formula	symmetry	system	functional	remark	result	expt.
iridium germanide (IrGe2)	#225	-	PET-OMAD-S (machine-learned potential)	without LO-TO splitting	highest optical phonon frequency at Γ 185 1/cm	-
MgGeP2	I-42d	Bi substituting for Mg, 1 in 10	WC	doubtful: the moment doesn't fit the electron count, so bands are partly filled on this k-mesh	computed largest eigenvalue gap in the neighborhood of the Fermi level 0.521 eV; computed energy of the lowest unoccupied state relative to the highest occupied state 0.000 eV	undoped MgGeP2 (sphalerite, F-43m): band gap = 2.0 eV
YCu2Zn3 intermetallic	#191	Au incorporated on the Cu sublattice (AuCu), 1 in every 12 substituted	DFT-r2SCAN	-	energy of substitution -0.55 eV	-
Sn2Si9C	P3m1	neutral Sn vacancy (next to 4 Si), 36-atom cell, from the pure elements	r2SCAN+SOC	-	energy of formation 1.27 eV	-
Y2Sc4InN7	R-3m	-	r2SCAN+D3(BJ)	-	computed largest eigenvalue gap in the neighborhood of the Fermi level 0.677 eV; computed energy of the lowest unoccupied state relative to the highest occupied state 0.677 eV	-
Au3Cu2	I4/mmm	(110) surface, 6.0 Å film	BEEF-vdW	-	density of electronic states g(E) within roughly 0.2 eV on either side of the Fermi level 0.324 states/eV per atom	-
zirconium germanide (Zr2Ge)	#157	neutral vacancy on the Ge sublattice (VGe) (site 2 of 2), supercell of 27 atoms	optB88-vdW	-	density of electronic states g(E) within roughly 0.4 eV on either side of the Fermi level 0.854 states/eV per atom	-
Ga2TeS	#12	-	HSE06+D3	-	computed Eg 1.43 eV	-